r2SCAN+rVV10 gives one Mn atom on a free-standing 1H-WSe2 sheet missing one complete WSe_6 trigonal prism (adsorption minimum, periodically repeated 74-atom sheet) an absolute HOMO level on the vacuum scale, atom side of -5.20 eV and a bottom empty electronic level, measured from the vacuum level on the side where the atom sits of -5.06 eV.